{"formula": "amorphous In-Ga oxide (In:Ga = 1:2)", "case": "Ga atom (neighbours O at 1.86, 1.91, 2.10 and 2.22 Å; H at 1.55 Å; nearest metal Ga at 2.90 Å; 1.55 Å from the defect) at an O vacancy holding two H (charge +2; as one H on metal and a hydroxyl; the missing O was bonded to 2 In and 1 Ga; nearest metals Ga at 1.9 Å, In at 2.7 Å, Ga at 3.0 Å, Ga at 3.2 Å and In at 3.4 Å)", "xc": "LAK ΔSCF on r2SCAN geometries", "remark": "not checked against measurements; a learned potential made the glass; without the cell's charged background, about 0.2 eV higher per unit of positive charge", "E_B(Ga 2p) − ⟨E_B(Ga 2p, defect-free film)⟩ [eV]": 0.22}
{"formula": "Ga₂O₃ in the amorphous phase", "case": "Ga atom (neighbours O at 1.82, 1.88, 1.88, 1.99 and 2.18 Å; nearest metal Ga at 2.79 Å), pristine, quenched model 7", "xc": "LAK ΔSCF on r2SCAN geometries", "remark": "not checked against measurements; a learned potential made the glass", "E_B(Ga 2p) − ⟨E_B(Ga 2p, defect-free film)⟩ [eV]": -0.25}
{"formula": "amorphous gallium zinc oxide with an atomic Ga:Zn ratio of 5:1", "case": "Ga atom (neighbours O at 1.81, 1.83, 1.90 and 1.98 Å; nearest metal Ga at 3.16 Å; 3.32 Å from the defect) at an O vacancy (charge +2; the missing O was bonded to 3 Ga; nearest metals Ga at 1.8 Å, Ga at 2.4 Å, Ga at 2.6 Å, Ga at 2.9 Å and Ga at 3.3 Å)", "xc": "r2SCAN ΔSCF", "remark": "not checked against measurements; a learned potential made the glass; includes a lasting rearrangement of the glass; without the cell's charged background, about 0.2 eV higher per unit of positive charge", "E_B(Ga 2p) − ⟨E_B(Ga 2p, defect-free film)⟩ [eV]": 0.42}